DFT results

| Formula | System | Theory | Remark | Et − Ev (+1/0), 4H-SiC [eV] |
|---|---|---|---|---|
| interstitial H near the interface of nitrided SiO2 on 4H-SiC(11-20) | d = 3.8 Å from interface 2 into a-SiO2, bonding: 1 N (q = +1), 1 Si (q = -1) | DFT (r2SCAN) | one site in one model; one charge is only metastable; its depth differs with its charge; the same calculation in HSE06 missed its lab check | 3.46 |